Formula, Space group, Theory, Result
cubic Nd3Au3Sb4, I-43d, r2SCAN+rVV10, conduction-band density-of-states effective mass 0.44 mₑ; CB effective density of states at 300 K 7.2e+18 per cm³; spacing of the two lowest CBs 0.00 eV; valence-band hole effective mass 1.3 mₑ; density of states effective mass of holes 6.7 mₑ; valence band effective density of states Nv at 300 K 4.4e+20 per cm³
monoclinic CaAl2SiO6, P2/c, r²SCAN, conduction-band density-of-states effective mass 0.46 mₑ; CB effective density of states at 300 K 7.7e+18 per cm³; spacing of the two lowest CBs 1.40 eV; valence-band hole effective mass 4.7 mₑ; density of states effective mass of holes 9.6 mₑ; valence band effective density of states Nv at 300 K 7.5e+20 per cm³
orthorhombic Rb2VO(P2O7), Pnma, r2SCAN+U, conduction-band density-of-states effective mass 6.5 mₑ; CB effective density of states at 300 K 4.2e+20 per cm³; splitting between the lowest CB and the next like-spin CB 0.00 eV; energy distance to the bottom of the conduction band of opposite spin 0.71 eV; valence-band hole effective mass 14 mₑ; density of states effective mass of holes 8.0 mₑ
monoclinic Na2ZnMnO4, P2/m, r2SCAN+U, conduction-band density-of-states effective mass 3.8 mₑ; CB effective density of states at 300 K 1.9e+20 per cm³; splitting between the lowest CB and the next like-spin CB 0.75 eV; valence-band hole effective mass 1.6 mₑ; density of states effective mass of holes 3.3 mₑ; valence band effective density of states Nv at 300 K 1.5e+20 per cm³
cubic Rb2ZnNiF6, Fm-3m, r2SCAN+U, conduction-band density-of-states effective mass 4.3 mₑ; CB effective density of states at 300 K 2.2e+20 per cm³; splitting between the lowest CB and the next like-spin CB 0.21 eV; valence-band hole effective mass 1.2 mₑ; density of states effective mass of holes 2.6 mₑ; valence band effective density of states Nv at 300 K 1.1e+20 per cm³
triclinic Cs4PdP2S8, P-1, r2SCAN+rVV10, conduction-band density-of-states effective mass 8.0 mₑ; CB effective density of states at 300 K 5.6e+20 per cm³; spacing of the two lowest CBs 0.96 eV; valence-band hole effective mass 5.5 mₑ; density of states effective mass of holes 5.6 mₑ; valence band effective density of states Nv at 300 K 3.3e+20 per cm³
rhombohedral Cs3Bi3SnS8, R-3m, r2SCAN+rVV10, conduction-band density-of-states effective mass 0.52 mₑ; CB effective density of states at 300 K 9.3e+18 per cm³; spacing of the two lowest CBs 0.60 eV; valence-band hole effective mass 1.6 mₑ; density of states effective mass of holes 4.1 mₑ; valence band effective density of states Nv at 300 K 2.1e+20 per cm³
K2V8O21, C2/m, r²SCAN, conduction-band density-of-states effective mass 2.9 mₑ; CB effective density of states at 300 K 1.2e+20 per cm³; spacing of the two lowest CBs 0.35 eV; valence-band hole effective mass 6.9 mₑ; density of states effective mass of holes 7.8 mₑ; valence band effective density of states Nv at 300 K 5.5e+20 per cm³
orthorhombic La3N2Br3, Cmcm, r2SCAN+rVV10, conduction-band density-of-states effective mass 1.4 mₑ; CB effective density of states at 300 K 4.2e+19 per cm³; spacing of the two lowest CBs 0.00 eV; valence-band hole effective mass 2.8 mₑ; density of states effective mass of holes 6.9 mₑ; valence band effective density of states Nv at 300 K 4.5e+20 per cm³
monoclinic CsRb2EuF6, C2/m, r²SCAN, conduction-band density-of-states effective mass 24 mₑ; CB effective density of states at 300 K 2.9e+21 per cm³; splitting between the lowest CB and the next like-spin CB 3.79 eV; energy distance to the bottom of the conduction band of opposite spin 3.73 eV; density of states effective mass of holes 33 mₑ; valence band effective density of states Nv at 300 K 4.7e+21 per cm³
Ruddlesden-Popper SrLa2Al2O7, -, r²SCAN, conduction-band density-of-states effective mass 0.96 mₑ; CB effective density of states at 300 K 2.4e+19 per cm³; spacing of the two lowest CBs 1.62 eV; valence-band hole effective mass 1.8 mₑ; density of states effective mass of holes 3.6 mₑ; valence band effective density of states Nv at 300 K 1.7e+20 per cm³
triclinic Na3SrB5O10, P-1, r²SCAN, conduction-band density-of-states effective mass 0.57 mₑ; CB effective density of states at 300 K 1.1e+19 per cm³; spacing of the two lowest CBs 1.55 eV; valence-band hole effective mass 12 mₑ; density of states effective mass of holes 11 mₑ; valence band effective density of states Nv at 300 K 8.8e+20 per cm³
Ag4MgO6, R-3m, r²SCAN, conduction-band density-of-states effective mass 4.3 mₑ; CB effective density of states at 300 K 2.2e+20 per cm³; spacing of the two lowest CBs 0.59 eV; valence-band hole effective mass 2.5 mₑ; density of states effective mass of holes 5.1 mₑ; valence band effective density of states Nv at 300 K 2.9e+20 per cm³
Cs2CuAuF8, Immm, r²SCAN, conduction-band density-of-states effective mass 31 mₑ; CB effective density of states at 300 K 4.4e+21 per cm³; spacing of the two lowest CBs 1.32 eV; valence-band hole effective mass 25 mₑ; density of states effective mass of holes 25 mₑ; valence band effective density of states Nv at 300 K 3.1e+21 per cm³
Na4Al3Ge3O12I, P-43n, r²SCAN, conduction-band density-of-states effective mass 0.45 mₑ; CB effective density of states at 300 K 7.5e+18 per cm³; spacing of the two lowest CBs 1.61 eV; density of states effective mass of holes 41 mₑ; valence band effective density of states Nv at 300 K 6.6e+21 per cm³; energy separation ΔE to the next valence band 0.00 eV
LiBaClF2, Cmcm, r²SCAN, conduction-band density-of-states effective mass 0.69 mₑ; CB effective density of states at 300 K 1.4e+19 per cm³; spacing of the two lowest CBs 0.28 eV; valence-band hole effective mass 4.3 mₑ; density of states effective mass of holes 10 mₑ; valence band effective density of states Nv at 300 K 8.5e+20 per cm³
C11H12N4O3S, P-1, r2SCAN+rVV10, conduction-band density-of-states effective mass 6.5 mₑ; CB effective density of states at 300 K 4.2e+20 per cm³; spacing of the two lowest CBs 0.02 eV; valence-band hole effective mass 2.6 mₑ; density of states effective mass of holes 2.5 mₑ; valence band effective density of states Nv at 300 K 9.9e+19 per cm³
LaLuO3, R-3, r²SCAN, conduction-band density-of-states effective mass 0.69 mₑ; CB effective density of states at 300 K 1.5e+19 per cm³; spacing of the two lowest CBs 0.71 eV; valence-band hole effective mass 2.1 mₑ; density of states effective mass of holes 6.3 mₑ; valence band effective density of states Nv at 300 K 3.9e+20 per cm³
monoclinic Sn2ICl3, C2/m, r2SCAN+rVV10, conduction-band density-of-states effective mass 0.66 mₑ; CB effective density of states at 300 K 1.4e+19 per cm³; spacing of the two lowest CBs 0.61 eV; valence-band hole effective mass 2.9 mₑ; density of states effective mass of holes 4.7 mₑ; valence band effective density of states Nv at 300 K 2.6e+20 per cm³
monoclinic Ca2ZnFeSi4O12, C2, r2SCAN+U, conduction-band density-of-states effective mass 0.43 mₑ; CB effective density of states at 300 K 7.1e+18 per cm³; splitting between the lowest CB and the next like-spin CB 0.33 eV; density of states effective mass of holes 26 mₑ; valence band effective density of states Nv at 300 K 3.3e+21 per cm³; E(VB) − E(VB−1) in the spin channel of the valence-band maximum 1.36 eV
trigonal CaMn(SO4)2, P-3m1, r2SCAN+U, conduction-band density-of-states effective mass 1.8 mₑ; CB effective density of states at 300 K 6.3e+19 per cm³; splitting between the lowest CB and the next like-spin CB 0.38 eV; valence-band hole effective mass 6.1 mₑ; density of states effective mass of holes 8.8 mₑ; valence band effective density of states Nv at 300 K 6.6e+20 per cm³
monoclinic SiCH2Cl3, P21/c, r2SCAN+rVV10, conduction-band density-of-states effective mass 0.61 mₑ; CB effective density of states at 300 K 1.2e+19 per cm³; spacing of the two lowest CBs 0.28 eV; valence-band hole effective mass 4.1 mₑ; density of states effective mass of holes 4.4 mₑ; valence band effective density of states Nv at 300 K 2.3e+20 per cm³
tetragonal LaCmO2Br2, P4mm, r2SCAN+rVV10, conduction-band density-of-states effective mass 1.1 mₑ; CB effective density of states at 300 K 2.9e+19 per cm³; splitting between the lowest CB and the next like-spin CB 0.06 eV; valence-band hole effective mass 8.0 mₑ; density of states effective mass of holes 18 mₑ; valence band effective density of states Nv at 300 K 1.9e+21 per cm³
orthorhombic SrCr10O15, Cmce, r2SCAN+U, conduction-band density-of-states effective mass 5.7 mₑ; CB effective density of states at 300 K 3.4e+20 per cm³; splitting between the lowest CB and the next like-spin CB 0.00 eV; valence-band hole effective mass 16 mₑ; density of states effective mass of holes 8.6 mₑ; valence band effective density of states Nv at 300 K 6.4e+20 per cm³
triclinic CuGa6Sb7Te8Cl24, P-1, r2SCAN+rVV10, conduction-band density-of-states effective mass 3.1 mₑ; CB effective density of states at 300 K 1.4e+20 per cm³; spacing of the two lowest CBs 0.09 eV; valence-band hole effective mass 26 mₑ; density of states effective mass of holes 8.4 mₑ; valence band effective density of states Nv at 300 K 6.2e+20 per cm³
triclinic Pb2Mn2CrO9, P-1, r2SCAN+U, conduction-band density-of-states effective mass 2.0 mₑ; CB effective density of states at 300 K 6.9e+19 per cm³; splitting between the lowest CB and the next like-spin CB 0.01 eV; energy distance to the bottom of the conduction band of opposite spin 0.20 eV; valence-band hole effective mass 7.4 mₑ; density of states effective mass of holes 4.5 mₑ
triclinic Fe4OF6, P-1, r2SCAN+U, conduction-band density-of-states effective mass 0.57 mₑ; CB effective density of states at 300 K 1.1e+19 per cm³; splitting between the lowest CB and the next like-spin CB 0.82 eV; density of states effective mass of holes 31 mₑ; valence band effective density of states Nv at 300 K 4.4e+21 per cm³; E(VB) − E(VB−1) in the spin channel of the valence-band maximum 0.01 eV
SrCa2SbN, P4/mmm, r²SCAN, conduction-band density-of-states effective mass 0.47 mₑ; CB effective density of states at 300 K 8e+18 per cm³; spacing of the two lowest CBs 0.00 eV; valence-band hole effective mass 0.29 mₑ; density of states effective mass of holes 0.32 mₑ; valence band effective density of states Nv at 300 K 4.6e+18 per cm³
rhombohedral CdAlSbSe, R3m, r2SCAN+rVV10, conduction-band density-of-states effective mass 0.13 mₑ; CB effective density of states at 300 K 1.2e+18 per cm³; spacing of the two lowest CBs 1.42 eV; valence-band hole effective mass 0.43 mₑ; density of states effective mass of holes 1.0 mₑ; valence band effective density of states Nv at 300 K 2.6e+19 per cm³
cubic Cs2SiBr6, Fm-3m, r2SCAN+rVV10, conduction-band density-of-states effective mass 0.45 mₑ; CB effective density of states at 300 K 7.6e+18 per cm³; spacing of the two lowest CBs 3.65 eV; valence-band hole effective mass 1.8 mₑ; density of states effective mass of holes 6.4 mₑ; valence band effective density of states Nv at 300 K 4.1e+20 per cm³
triclinic C20H22Br2I2N8O4S2, P-1, r2SCAN+rVV10, conduction-band density-of-states effective mass 7.7 mₑ; CB effective density of states at 300 K 5.3e+20 per cm³; spacing of the two lowest CBs 0.09 eV; valence-band hole effective mass 16 mₑ; density of states effective mass of holes 10 mₑ; valence band effective density of states Nv at 300 K 8.2e+20 per cm³
RbOsO4F, C2/m, r²SCAN, conduction-band density-of-states effective mass 20 mₑ; CB effective density of states at 300 K 2.2e+21 per cm³; spacing of the two lowest CBs 0.00 eV; density of states effective mass of holes 28 mₑ; valence band effective density of states Nv at 300 K 3.7e+21 per cm³; energy separation ΔE to the next valence band 0.01 eV